Ag2NaPS4 (I-42m, no. 121) | DFT-PBEsol | highest phonon frequency at q = 0 for the cell used in the calculation: 510.8 cm⁻¹ | hole conductivity effective mass (directional harmonic mean): 0.678 m₀
Bi2CaCdNPSr4 (P4mm, no. 99) | SevenNet-l3i5 (machine-learned potential) | highest phonon frequency at q = 0 for the cell used in the calculation: 483.7 cm⁻¹
Ca8SnPbO10 (P4) | SevenNet-0 (machine-learned potential) | highest phonon frequency at q = 0 for the cell used in the calculation: 410.6 cm⁻¹ | formation energy referenced to the I4 phases of Ca4PbO5 and Ca4SnO5: 0.911 meV/atom
Ag2HgGeTe2S2 (C2) | PET-OMAD-S (machine-learned potential) | highest phonon frequency at q = 0 for the cell used in the calculation: 327.1 cm⁻¹ | formation energy referenced to the I-4 phases of Ag2HgGeTe4 and Ag2HgGeS4: 21.99 meV/atom
As4Hf2Ni2Pd2Zr (Fmm2, no. 42) | DFT-PBEsol | highest phonon frequency at q = 0 for the cell used in the calculation: 256.4 cm⁻¹ | formation energy referenced to the I-42m phases of Hf2ZrNi4As4 and Hf2ZrPd4As4: 9.154 meV/atom
Bi2Cu3O6Y (C2/m, no. 12) | SevenNet-0+D3(BJ) (machine-learned potential) | highest phonon frequency at q = 0 for the cell used in the calculation: 676.3 cm⁻¹
AlAu6GaSr4 (Fmm2, no. 42) | PET-OMAD-S (machine-learned potential) | highest phonon frequency at q = 0 for the cell used in the calculation: 302.4 cm⁻¹
HfO6Sr2Ti (I4/m, no. 87) | DFT-PBEsol | highest phonon frequency at q = 0 for the cell used in the calculation: 822.4 cm⁻¹
Bi3AsSe3O4 (Amm2) | SevenNet-l3i5 (machine-learned potential) | highest phonon frequency at q = 0 for the cell used in the calculation: 453.3 cm⁻¹
TiTa4NbGe3 (R3) | PET-OMat-S (machine-learned potential) | highest phonon frequency at q = 0 for the cell used in the calculation: 271.7 cm⁻¹
rock-salt IK | DFT-PBEsol | highest phonon frequency at q = 0 for the cell used in the calculation: 107.6 cm⁻¹
F4O4UW, sheet | SOGGA | highest phonon frequency at q = 0 for the cell used in the calculation: 1067 cm⁻¹